Calculated properties

## FeNbGe2 (P4/nmm), vanadium incorporated on the Nb sublattice, 1-in-8 replacement
PET-OMat-S (machine-learned potential) results
substitution energy: 0.62 eV

## Mn2FeCoN4 (I-4), Cd incorporated on the Co sublattice, 1-in-4 replacement
PET-OMat-S (machine-learned potential) results
substitution energy: 2.30 eV

## ordered InP0.375As0.625 (Cm), Hg incorporated on the In sublattice (site 6 of 6), 1-in-16 replacement
r²SCAN results
substitution energy: 1.59 eV

## Co3Pd (P4/mmm), Au substituting for Pd, 1 in 8
GGA-PBEsol results
substitution energy: 0.34 eV

## NaRhSe2 (R-3m), Co incorporated on the Rh sublattice, 1-in-7 replacement
PET-OMat-S (machine-learned potential) results
substitution energy: 0.47 eV

## Sc10Sn3Sb3 (P31m), Al incorporated on the Sb sublattice, 1-in-9 replacement
GGA-PBEsol results
substitution energy: 1.47 eV

## Nb3In (Pm-3n), Ta incorporated on the Nb sublattice, 1-in-24 replacement
BEEF-vdW results
remark: doubtful: it includes the strain energy of another functional's geometry
substitution energy: 0.18 eV

## Ti3Pd (Pm-3n), vanadium incorporated on the Ti sublattice, 1-in-24 replacement
HSE results
substitution energy: 0.03 eV

## Ti5Sn3 (P63/mcm), Bi incorporated on the Sn sublattice, 1-in-12 replacement
PET-OMat-S (machine-learned potential) results
substitution energy: 0.63 eV

## PdAu2Zn5 (C2/m), In incorporated on the Pd sublattice, 1-in-4 replacement
GGA-PBEsol results
substitution energy: 1.91 eV

## NbW2Ge2Si4 (Fmm2), Mn incorporated on the Nb sublattice, 1-in-4 replacement
r²SCAN results
substitution energy: 1.55 eV

## Rb2AuCl (R-3m), Se incorporated on the Cl sublattice, 1-in-7 replacement
GGA-PBEsol results
substitution energy: 3.29 eV

## CuAl2-type AgIn2, Ga incorporated on the Ag sublattice, 1-in-8 replacement
r²SCAN results
substitution energy: 0.20 eV

## Ti4SnC2P (P-6m2), W substituting for Ti (site 2 of 2), 1 in 16
TM results
remark: doubtful: it includes the strain energy of another functional's geometry
substitution energy: 1.41 eV

## quadruple perovskite CaPd3V4O12, Ta incorporated on the vanadium sublattice, 1-in-8 replacement
GGA-PBEsol results
substitution energy: -1.52 eV

## Ca2ZnNAs (P4/mmm), Sn incorporated on the As sublattice, 1-in-6 replacement
GGA-PBEsol results
substitution energy: 1.27 eV